Calculated properties

formula	case	functional	remark	thermochemical threshold energy at 0 K [eV]
gas-phase dissociative ionization e⁻ + InMe(NH2) → InMe + NH2⁺ + 2 e⁻	-	CCSD(T)//ωB97X-D3(BJ)	not checked against measurements	12.72
gas-phase dissociative ionization e⁻ + AsHEt → AsEt + H⁺ + 2 e⁻	-	r²SCAN-D4//ωB97X-D3(BJ)	not checked against measurements	16.50
e + SiH2(NSi2H6) → H + SiH(NSi2H6)+ + 2e (dissociative ionization, gas phase)	-	CCSD(T)//ωB97X-D3(BJ)	not checked against measurements	10.47
electron-impact polar dissociation of Co(OH) gas to OH⁻ + Co⁺	-	B2GP-PLYP-D3(BJ)//ωB97X-D3(BJ)	not checked against measurements	8.83
the gas-phase dissociative ionization e⁻ + RhF4 → RhF3⁺ + F + 2 e⁻	-	B2GP-PLYP-D3(BJ)//ωB97X-D3(BJ)	not checked against measurements; a ground state's spin is unsure	14.14
process TiCl2(NH2)(g) + e⁻ → TiCl(NH2)(g) + Cl⁺(g) + 2e⁻	-	B2GP-PLYP-D3(BJ)//ωB97X-D3(BJ)	not checked against measurements	17.74
dipolar dissociation (DD) channel e⁻ + NbOBr2 → O⁻ + [NbBr2]⁺ + e⁻ (gas phase)	-	CCSD(T)//ωB97X-D3(BJ)	not checked against measurements; some of this molecule's thresholds have a large triples correction	14.05
the gas-phase ion-pair formation e⁻ + CH2CN → CH2C⁻ + N⁺ + e⁻	parent molecule: cyanomethyl radical	PBE0-D3(BJ)//ωB97X-D3(BJ)	not checked against measurements	20.74
I⁻ production from gas-phase ICl by electron attachment with Cl atom loss	-	B2GP-PLYP-D3(BJ)//ωB97X-D3(BJ)	not checked against measurements	-0.95
the gas-phase dissociative ionization e⁻ + AlHCl → AlCl⁺ + H + 2 e⁻	-	ωB97M-V//ωB97X-D3(BJ)	not checked against measurements	10.63
the gas-phase dissociative electron attachment e⁻ + ZrCpCl2 → ZrCl2⁻ + Cp	-	CCSD(T)//ωB97X-D3(BJ)	not checked against measurements	3.33
electron-impact polar dissociation of Ga(O2CH) gas to O2CH⁻ + Ga⁺	-	PBE0-D3(BJ)//ωB97X-D3(BJ)	not checked against measurements	7.32
the gas-phase dissociative electron attachment e⁻ + WF6(NHMe2) → WF5(NHMe2)⁻ + F	-	PBE0-D3(BJ)//ωB97X-D3(BJ)	not checked against measurements	2.31
gas-phase dissociative electron attachment e⁻ + TaCl3(OEt) → TaCl2(OEt)⁻ + Cl	-	B2GP-PLYP-D3(BJ)//ωB97X-D3(BJ)	not checked against measurements	3.56
process GaH3(NH3)(g) + e⁻ → GaH2(NH3)(g) + H⁺(g) + 2e⁻	-	PBE0-D3(BJ)//ωB97X-D3(BJ)	not checked against measurements	17.05
the gas-phase dissociative electron attachment e⁻ + SnH3Et → SnH3⁻ + C2H5	-	CCSD(T)//ωB97X-D3(BJ)	not checked against measurements	0.88
gas-phase dissociative electron attachment e⁻ + SnCl(OMe) → Sn(OMe) + Cl⁻	-	r²SCAN-D4//ωB97X-D3(BJ)	not checked against measurements	0.64
dissociative electron attachment to gas-phase Hf(NH2)2 forming NH2⁻ and Hf(NH2)	-	PBE0-D3(BJ)//ωB97X-D3(BJ)	not checked against measurements; the spin-orbit correction may lower a closed shell slightly too much	3.81
gas-phase dissociative ionization e⁻ + SiPh(OMe) → SiPh⁺ + OCH3 + 2 e⁻	-	B2GP-PLYP-D3(BJ)//ωB97X-D3(BJ)	not checked against measurements	11.19
gas-phase dissociative electron attachment e⁻ + SnMeCl → SnCl⁻ + CH3	-	r²SCAN-D4//ωB97X-D3(BJ)	not checked against measurements	0.73
gas-phase dissociative electron attachment e⁻ + Mg(tBu)Cl → MgCl⁻ + tBu	-	r²SCAN-D4//ωB97X-D3(BJ)	not checked against measurements	0.29
gas-phase ion-pair formation e⁻ + MgH(NMe2) → MgH⁺ + NMe2⁻ + e⁻	-	ωB97M-V//ωB97X-D3(BJ)	not checked against measurements	9.34
gas-phase dissociative electron attachment e⁻ + MoCl2(PMe3)2 → MoCl(PMe3)2⁻ + Cl	-	B2GP-PLYP-D3(BJ)//ωB97X-D3(BJ)	not checked against measurements; a ground state's spin is unsure	3.79
gas-phase dissociative ionization e⁻ + Et2S2 → CH3CH2SSCH2⁺ (rearranged) + CH3 + 2 e⁻	parent molecule: diethyl disulfide	PBE0-D3(BJ)//ωB97X-D3(BJ)	not checked against measurements	10.16